Crystal; Case; Functional; Remark; Result
aqueous cleavage of the Sb-O bond of Sb(OH)2-OSb(OH)2 (a cluster model of the native oxide of a III-V compound of Sb) by F⁻; 3 additional explicit water molecules, 1 M etchant, associative mechanism; PBE0-D3(BJ)/SMD//B3LYP-D4; this method missed its lab check; "Gibbs free energy change for forming the third intermediate (adduct) from the isolated reactants at 25 °C 55.3 kJ mol⁻¹; Gibbs free energy of the product complex relative to the separated reactants at 25 °C 36.0 kJ mol⁻¹"
the aqueous cleavage of the Si-N bond of SiF3-N(SiH3)2 (a cluster model of silicon nitride) by H2F3⁻; 3 further explicit waters, etchant at 1 mol/L, associative path; LC-ωPBE-D3(BJ)/SMD//B3LYP-D4; this method missed its lab check; "Gibbs free energy change for forming the third intermediate (adduct) from the isolated reactants at 25 °C -58.1 kJ mol⁻¹; Gibbs free energy of the product complex relative to the separated reactants at 25 °C -62.1 kJ mol⁻¹"
H2O2-mediated cleavage of the Ti–N bond in aqueous solution (O–O bond preserved, oxidised titanium nitride surface modelled as a Ti(OH)3-NH2 cluster); 3 extra explicit H2O, [etchant] = 1 M, incoming ligand coordinates to the metal first; PBE0-D3(BJ)/SMD//B3LYP-D4; "this method missed its lab check; includes the metal's uptake of water; the metal may hold too few waters"; "relative Gibbs energy of IM3 (bond unbroken, new non-aqua ligand on the metal center, separated reactants = 0, 25 °C) -55.6 kJ mol⁻¹; ΔG(isolated reactants → Ti–N cleavage TS4) at 25 °C -7.4 kJ mol⁻¹; Gibbs free energy of the product complex relative to the separated reactants at 25 °C -54.3 kJ mol⁻¹"
wet-chemical scission of the yttrium silicate model compound Y(OH)2(H2O)–OSi(OH)3 at its Y–O bond by aqueous H2O2 along a pathway that conserves the O–O bond; 3 extra explicit H2O, [etchant] = 1 M, incoming ligand coordinates to the metal first; ωB97M-V/SMD//B3LYP-D4; "this method missed its lab check; includes the metal's uptake of water; the metal may hold too few waters; forms with a further bridge, which can be much lower, were left out"; "relative Gibbs energy of IM3 (bond unbroken, new non-aqua ligand on the metal center, separated reactants = 0, 25 °C) -36.5 kJ mol⁻¹; ΔG(isolated reactants → Y–O cleavage TS4) at 25 °C -10.7 kJ mol⁻¹; Gibbs free energy of the product complex relative to the separated reactants at 25 °C -32.7 kJ mol⁻¹"
aqueous cleavage of the Si-O bond of Si(OH)2F-OSi(OH)3 (a cluster model of SiO2) by water (helped by NH4⁺); 3 additional explicit water molecules, 1 M etchant, associative mechanism; ωB97M-V/SMD//B3LYP-D4; this method missed its lab check; "Gibbs free energy change for forming the third intermediate (adduct) from the isolated reactants at 25 °C 56.6 kJ mol⁻¹; Gibbs free energy of the product complex relative to the separated reactants at 25 °C 29.8 kJ mol⁻¹"
the aqueous cleavage of the Si-N bond of Si(NH2)2F-NHSiH3 (a cluster model of silicon nitride) by F⁻; 4 further explicit waters, etchant at 1 mol/L, associative path; ωB97M-V/C-PCM//B3LYP-D4; this method missed its lab check; "Gibbs free energy change for forming the third intermediate (adduct) from the isolated reactants at 25 °C 28.4 kJ mol⁻¹; free energy ΔG of the fourth reaction intermediate referenced to infinitely separated reactants (adduct, 25 °C) 49.3 kJ mol⁻¹; free-energy difference at 25 °C (fifth transition state, with Si–N cleavage, minus separated reactants) 59.0 kJ mol⁻¹; Gibbs free energy of the product complex relative to the separated reactants at 25 °C -18.8 kJ mol⁻¹"
SiON wet-etch step in which HF2⁻ cleaves the Si-N bond of the model cluster Si(OSiH3)2(NH2)-NHSiH3 in water; 3 additional explicit water molecules, 1 M etchant, associative mechanism; LC-ωPBE-D3(BJ)/SMD//B3LYP-D4; this method missed its lab check; "Gibbs free energy change for forming the third intermediate (adduct) from the isolated reactants at 25 °C 8.4 kJ mol⁻¹; G(TS4) − G(separated reactants) for H transfer at 25 °C 21.5 kJ mol⁻¹; free energy ΔG of the fourth reaction intermediate referenced to infinitely separated reactants (adduct, 25 °C) 23.1 kJ mol⁻¹; free-energy difference at 25 °C (fifth transition state, with Si–N cleavage, minus separated reactants) 30.8 kJ mol⁻¹; Gibbs free energy of the product complex relative to the separated reactants at 25 °C -40.8 kJ mol⁻¹"
reaction of HCl with Ge(OH)F2–OGe(OH)3 (model compound for GeO2) that cleaves the Ge–O linkage in aqueous solution; 1 M pre-complexed etchant, +3 explicit H2O, associative route; ωB97M-V/SMD//B3LYP-D4; this method missed its lab check; "Gibbs free energy change for forming the third intermediate (adduct) from the isolated reactants at 25 °C -6.2 kJ mol⁻¹; ΔG(isolated reactants → Ge–O cleavage TS4) at 25 °C 7.4 kJ mol⁻¹; Gibbs free energy of the product complex relative to the separated reactants at 25 °C -4.8 kJ mol⁻¹"
Si–N bond-breaking reaction between NH2O⁻ and a cluster mimicking silicon nitride (Si(OH)3-NH2) under aqueous conditions; 3 additional explicit water molecules, 1 M etchant, associative mechanism; ωB97M-V/SMD//B3LYP-D4; this method missed its lab check; "Gibbs free energy change for forming the third intermediate (adduct) from the isolated reactants at 25 °C -14.9 kJ mol⁻¹; ΔG(isolated reactants → Si–N cleavage TS4) at 25 °C -12.2 kJ mol⁻¹; Gibbs free energy of the product complex relative to the separated reactants at 25 °C -49.5 kJ mol⁻¹"
the aqueous cleavage of the Si-N bond of SiF3-N(SiH3)2 (a cluster model of silicon nitride) by two HF; 3 further explicit waters, etchant at 1 mol/L, its parts already together, associative path; ωB97M-V/SMD//B3LYP-D4; this method missed its lab check; "Gibbs free energy change for forming the third intermediate (adduct) from the isolated reactants at 25 °C -25.6 kJ mol⁻¹; Gibbs energy of the fourth transition state relative to the separated reactants (Si-N breaks and 2 H transfers, 25 °C) 0.5 kJ/mol; Gibbs free energy of the product complex relative to the separated reactants at 25 °C -62.0 kJ mol⁻¹"
the aqueous cleavage of the Si-N bond of Si(NH2)3-NHSi(CH3)3 (a cluster model of SiCN) by water; 3 further explicit waters, in pure water, associative path; ωB97M-V/SMD//B3LYP-D4; this method missed its lab check; "Gibbs free energy change for forming the third intermediate (adduct) from the isolated reactants at 25 °C 9.9 kJ mol⁻¹; ΔG(isolated reactants → Si–N cleavage TS4) at 25 °C 16.2 kJ mol⁻¹; Gibbs free energy of the product complex relative to the separated reactants at 25 °C -39.7 kJ mol⁻¹"
Si–N bond-breaking reaction between HF2⁻ and a cluster mimicking silicon nitride (Si(NH2)F2-N(SiH3)2) under aqueous conditions; 3 additional explicit water molecules, 1 M etchant, associative mechanism; ωB97M-V/C-PCM//B3LYP-D4; this method missed its lab check; "Gibbs free energy change for forming the third intermediate (adduct) from the isolated reactants at 25 °C -39.2 kJ mol⁻¹; G(TS4) − G(separated reactants) for H transfer at 25 °C -10.9 kJ mol⁻¹; free energy ΔG of the fourth reaction intermediate referenced to infinitely separated reactants (adduct, 25 °C) -39.9 kJ mol⁻¹; G_rel of the fifth TS (2 H transfers) at 25 °C, referenced to the free reactants -3.6 kJ mol⁻¹; G_rel of the 5th intermediate (adduct, T = 25 °C, referenced to separated reactants) -29.8 kJ mol⁻¹; free energy of the sixth transition state (Si-N bond breaking) relative to the isolated reactants at 25 °C -22.6 kJ mol⁻¹"
the aqueous cleavage of the Si-O bond of SiF3-OSi(OH)3 (a cluster model of SiO2) by HF with H3O⁺; 3 further explicit waters, etchant at 1 mol/L, its parts already together, associative path; r2SCAN-D4/SMD//B3LYP-D4; this method missed its lab check; "Gibbs free energy change for forming the third intermediate (adduct) from the isolated reactants at 25 °C 20.8 kJ mol⁻¹; ΔG(isolated reactants → Si–O cleavage TS4) at 25 °C 39.2 kJ mol⁻¹; Gibbs free energy of the product complex relative to the separated reactants at 25 °C 21.6 kJ mol⁻¹"
aqueous cleavage of the Si-O bond of Si-OH at a corner of the cage Si4O6, whose other corners bear H (a cluster model of SiO2) by HF; 3 additional explicit water molecules, 1 M etchant, associative mechanism; ωB97M-V/SMD//B3LYP-D4; this method missed its lab check; "Gibbs free energy change for forming the third intermediate (adduct) from the isolated reactants at 25 °C 12.1 kJ mol⁻¹; Gibbs free energy of TS4 (Si–O cleavage and H transfer) relative to the separated reactants at 25 °C 31.9 kJ mol⁻¹"
aqueous cleavage of the Ge-N bond of Ge(OH)3-NHGeH3 (a cluster model of germanium oxynitride) by OH⁻; 3 additional explicit water molecules, 1 M etchant, associative mechanism; ωB97M-V/SMD//B3LYP-D4; this method missed its lab check; "Gibbs free energy change for forming the third intermediate (adduct) from the isolated reactants at 25 °C 6.0 kJ mol⁻¹; ΔG(isolated reactants → Ge–N cleavage TS4) at 25 °C 11.2 kJ mol⁻¹; Gibbs free energy of the product complex relative to the separated reactants at 25 °C -14.5 kJ mol⁻¹"
the aqueous cleavage of the Si-H bond of Si(NH2)3-H (a cluster model of hydrogen-rich nitride or polysilazane) by water; 3 further explicit waters, in pure water, associative path; LC-ωPBE-D3(BJ)/SMD//B3LYP-D4; this method missed its lab check; "free energy of the third intermediate, with the bond cleaved and a new group attached to the centre, with respect to the isolated reactants at 25 °C -9.0 kJ mol⁻¹; G(TS4) − G(separated reactants) for H transfer at 25 °C -3.2 kJ mol⁻¹; Gibbs free energy of the product complex relative to the separated reactants at 25 °C -105.5 kJ mol⁻¹"